DFT results

Calculations on the reaction AlHMe2 → AlC2H6* + H* (AlHMe2 = hydridodimethylaluminium) at a full inhibitor layer of (dimethylamino)trimethylsilane (bound by SiMe3(NMe2) + H* → SiC3H9* + C2H7N; 2.8 per nm²), less one molecule per cell, on amorphous SiO₂ surface bearing 4.1 OH groups per nm² (lateral cell area: 1.45 nm²) with r2SCAN+rVV10 (remark: one patch of a glass that a learned potential made; the slab has a lower form) yield a Bader charge of the reacting Si atom at the transition state of 3.23 e, a Bader charge of the reacting O atom at the transition state of -1.60 e, a Bader charge of the reacting Al atom at the transition state of 2.44 e and a Bader charge of the reacting H atom at the transition state of -0.71 e.